Computed values

r2SCAN+rVV10 run on monoclinic TiTaNbAl9 [Cm] (remark: doubtful: it includes the strain energy of another functional's geometry) finished: ΔE_mix vs. C2/m TiNb2Al9 and C2/m TiTa2Al9 = -0.333 meV/atom